First-principles data

r2SCAN meta-GGA predicts that interstitial Si in InAlP2 (space group P-4m2) (remark: the guest may have taken a host atom's site) has a Si–P nearest-neighbour bond length for charge +4 of 2.26 Å.